DFT results

h-BN (P63/mmc), Be on B's site next to a vacancy of B, at the measured lattice, charge -1, spin 1/2, about C1 symmetry by PBEsol on HSE06 geometries -> net spin on all the B atoms 0.05 electrons, net spin on all the Be atoms 0.00 electrons, net spin on all the N atoms 0.95 electrons